Simulation summary

| Crystal | Symmetry | Case | Method | Result |
|---|---|---|---|---|
| trigonal La2PdAl6(10-10) | P-3m1 | thickness t = 10.5 Å | r2SCAN meta-GGA | N(E) within ~0.2 eV of E_F 0.436 states/eV per atom |
| orthorhombic La3GeS2(001) | Immm | thickness t = 18.8 Å | DFT (PBEsol) | N(E) within ~0.2 eV of E_F 0.368 states/eV per atom |
| tetragonal Zr2MoGe2 | P4/mbm | - | DFT (PBEsol) | N(E) within ~0.2 eV of E_F 0.334 states/eV per atom; Voigt–Reuss–Hill shear modulus 96.61 GPa; VRH-averaged elastic modulus E 242.8 GPa; elastic stiffness c11 270.8 GPa; elastic stiffness c12 149.6 GPa; elastic stiffness c13 103.2 GPa |
| hexagonal TiCu2(10-10) | P6_3/mmc | thickness t = 12.5 Å | HSE12 | N(E) within ~0.2 eV of E_F 0.334 states/eV per atom; spin polarisation of the electronic states near the Fermi level -8.87 %; maximum local spin moment 1.591 μ_B |